AsIn3P2(11-20) slab (P3m1), 8.3 Å film / HSE / electron affinity (EA): 3.63 eV
Ba2F2Mn2OSe2(100) slab (I4/mmm), 4.2 Å film / AM05 / electron affinity (EA): 3.33 eV